1. RbCaCl3 (I4/mcm), (100) surface, 11.0 Å film: DFT (PBEsol) EA 2.1 eV
2. Ag2AuGaF6 (C2/m), (010) surface, 4.3 Å film: DFT (PBEsol) EA 4.7 eV
3. Ba2MgBi2 (Cmc2_1), (110) facet, 9.6 Å film: DFT-LDA EA 1.9 eV
4. hexagonal LaBr3, (0001) facet, 20.0 Å film: DFT-LDA EA 3.8 eV
5. Ca5S4Se (C2/m), (010) facet, 4.0 Å film: DFT (PBEsol) EA 2.1 eV
6. Cs2HfCl4Br2 (C2/m), (100) facet, 19.1 Å film: HISS+SOC EA 1.8 eV
7. PbCdSTe (R3m), (11-20) facet, 4.2 Å film: r2SCAN meta-GGA EA 3.3 eV
8. InAl4AsSb4 (R3m), (11-20) facet, 4.3 Å film: HSE06 hybrid DFT EA 3.5 eV
9. ScAgP2Se6 (P-31c), atomically thin sheet, 1 layer: r2SCAN+D3(BJ) EA 4.0 eV
10. Al2CS (I-42d), (110) facet, 5.3 Å film: rMS-RPBEl EA 3.8 eV
11. wurtzite-derived ZnTiN2, (010) facet, 16.2 Å film: HSE06 hybrid DFT EA 2.1 eV
12. Sr3SiCl2 (Immm), (010) facet, 13.2 Å film: r2SCAN+D3(BJ) EA 1.3 eV